DFT results

1. Ca2AuGe2 (space group C2/m), (010) surface, 8.9 Å film: optB88-vdW average DOS within approximately ±0.2 eV of the Fermi level 0.417 states/eV per atom